Simulation summary

Au3Ag [Cmmm, orthorhombic] | r²SCAN | electron-phonon resistivity at 300 K: 3.1 micro-ohm cm
Rh3Zn [Pmmm] | r²SCAN | electron-phonon resistivity at 300 K: 16.9 micro-ohm cm